First-principles data

We ran MACE-MPA-0 (machine-learned potential) on the (010) face of FeCoNi in Imm2 (7.0 Å film) and found that its surface energy per unit area is 2.46 J/m².